Calculated properties

We ran r2SCAN on pseudobrookite-type Al2TiO5 (under uniaxial strain of -1% in the [001] direction) and found that its largest O–ligand distance in the first coordination shell is 2.122 Å and its ⟨ε_⊥⟩ is 0.254 %.